Simulation summary

At the r2SCAN level, ZnIr2S4 (space group Fd-3m) shows a net moment of 0.0 μB/atom.
According to r2SCAN+rVV10, the (100) surface of LaSb2 (space group I4/mmm) has a surface energy of 0.6 J/m2.